Calculations on BaY in Pmmn with rev-vdW-DF2 (remark: doubtful: it includes the strain energy of another functional's geometry) yield a formation enthalpy of 0.23 eV/atom.
Calculations on Ta2VSi2C5 in P3m1 with OFR2 yield a formation enthalpy of -0.06 eV/atom.
Calculations on Ba5Ga in P4/mmm with MACE-MPA-0 (machine-learned potential) yield a formation enthalpy of -0.11 eV/atom.
With r²SCAN+D4, we obtain for RbNaAuBi in Ama2 a formation enthalpy of -0.40 eV/atom.
Calculations on SrCaRh2Zn in Imm2 with PET-OMat-S (machine-learned potential) yield a formation enthalpy of -0.38 eV/atom.
With HSE06, we obtain for MgRuIrAl in F-43m a formation enthalpy of -0.57 eV/atom.
With MS1, we obtain for LaPdGe in P63/mmc (remark: doubtful: it includes the strain energy of another functional's geometry) a formation enthalpy of -1.00 eV/atom.
Calculations on AuCu4InSn2 in Pmm2 with MS-B86bl (remark: doubtful: it includes the strain energy of another functional's geometry) yield a formation enthalpy of 0.03 eV/atom.
With PBEsol, we obtain for Cd4Sn2SeTe5 in P3m1 a formation enthalpy of -0.31 eV/atom.
Calculations on VWSe2Te2 in P3m1 with SCAN (remark: doubtful: it includes the strain energy of another functional's geometry) yield a formation enthalpy of -0.41 eV/atom.
With optB88-vdW, we obtain for SnZnS2 in P63mc a formation enthalpy of -0.72 eV/atom.
Calculations on Fe6PbSi in P4/mmm with PET-OMat-S (machine-learned potential) yield a formation enthalpy of 0.09 eV/atom.